With DFT-HSE06, we obtain for Ta4MnCo (I422) a volume of 15.5 Å³/atom.

With DFT-r2SCAN, we obtain for MgCd2S3 (I-4m2) (+0.5% axial strain in the [001] direction) a lowest optical phonon at the zone centre (negative if imaginary) of 51.97 cm⁻¹, a mean lattice thermal conductivity at 300 K of 9.846 W/(m K), a lattice thermal conductivity across the c axis at 300 K of 10.86 W/(m K) and a mean lattice thermal conductivity at 300 K with a single isotope of each element of 10.15 W/(m K).

Calculations on MgHgSe2 (Pmn21) with HISS yield a volume of 25.4 Å³/atom.

Calculations on SrYAl4 (F-43m) (+1% biaxial strain in the (110) plane, other dimensions held) with DFT-r2SCAN yield a mean distance to the nearest neighbour of 3.008 Å, a shortest distance from Al to its first shell of neighbours of 2.829 Å and a longest distance from Al to its first shell of neighbours of 2.887 Å.

With HLE17, we obtain for LaTaN2O (Pmc21) (remark: doubtful) an electron effective mass of 1.03 m_e.

Calculations on ScPd2ZnGa2 (P-3m1) with PET-OMat-S (machine-learned potential) yield a volume of 16.4 Å³/atom.

As measured, CdS (P63mc) has a thermal conductivity of 15.9 W/(m K) (287 K), a thermal conductivity of 14 W/(m K) (greenockite, in the basal plane) and a thermal conductivity of 16 W/(m K) (greenockite, along c). Calculations on hexagonal CdS with DFT-PBEsol yield a mean lattice thermal conductivity at 300 K of 13.93 W/(m K), a lattice thermal conductivity across the c axis at 300 K of 13.50 W/(m K), a lattice thermal conductivity along the c axis at 300 K of 14.79 W/(m K) and a mean lattice thermal conductivity at 300 K with a single isotope of each element of 14.64 W/(m K).

With SCAN0, we obtain for SrPbTi2SnO8 (Cm) a calculated band gap of 4.60 eV.

With DFT-HSE06, we obtain for Ni3In2Ag (P6/mmm) (remark: doubtful: it includes the strain energy of another functional's geometry) a formation energy of 0.05 eV/atom.

With rigid-ion Morse (force field), we obtain for SrSnO3 (Imma) ([001]–[100] shear strain: +6.75%) (remark: doubtful) an energy relative to the unstrained cell of 13.35 meV/atom and a shear stress of 5.339 GPa.

With DFT-r2SCAN, we obtain for NaLiCdO2 (P3m1) ((11-20)-plane biaxial strain: +3%) a strain normal to the (11-20) plane of -2.040 %.

Calculations on HgZn4Te5 (R3m) (+1.5% axial strain in the [1-100] direction) with DFT-PBEsol (remark: without LO-TO splitting) yield a highest zone-center phonon of 194 cm-1.

Calculations on HgCu4 (I4/m) (-2% axial strain in the [110] direction) with DFT-r2SCAN yield a density of states within about 0.2 eV of the Fermi level of 0.273 states/eV per atom, an energy relative to the unstrained cell of 0.953 meV/atom and a uniaxial stress, positive in tension of -0.939 GPa.

With PET-MAD-S 1.6 (machine-learned potential), we obtain for Ca8Cd3Ag (P422) a shear modulus (Hill average) of 12.55 GPa, a Young's modulus (Hill average) of 32.42 GPa, an elastic constant C11 of 41.44 GPa, an elastic constant C12 of 20.93 GPa, an elastic constant C13 of 17.36 GPa and an elastic constant C33 of 39.89 GPa.

Calculations on SrSe2 (C2/m) with DFT-PBEsol yield a volume of 27.0 Å³/atom.

Calculations on WTi2C2Si (P63/mmc) with WC yield a volume of 11.8 Å³/atom.

With DFT-r2SCAN, we obtain for wurtzite MgSe (P63mc) (-0.75% biaxial strain in the (11-20) plane) a strain normal to the (11-20) plane of 0.783 %.

Calculations on Pt3Pd (I4/mmm) with vdW-DF-C09 yield a volume of 14.9 Å³/atom.

With AM05, we obtain for PdSiTe (F-43m) (fixed PdGeTe cell) a density of states within about 0.2 eV of the Fermi level of 0.232 states/eV per atom and a mean Fermi velocity of 4.792 10⁵ m/s.

With HSE12, we obtain for NbOsP (F-43m) a calculated band gap of 1.14 eV.

With DFT-r2SCAN, we obtain for NaCu3Se2 (P-3m1) an electron effective mass of 0.29 m_e.

Calculations on ZnTiF6 (Fm-3m) with DFT-PBEsol yield a static dielectric constant of 8.2.

With DFT-PBEsol, we obtain for BaPtSeO6 (P312) an elastic Debye temperature of 355.0 K.

Calculations on Ti5MoN6 (P-62m) with DFT-PBEsol yield an elastic constant C13 of 104.5 GPa, an elastic constant C33 of 783.0 GPa, an elastic constant C44 of 151.6 GPa, a largest spin moment on one atom of 0.349 μB, a Poisson's ratio (Hill average) of 0.238 and a longitudinal speed of sound in a polycrystal of 9.426 km/s.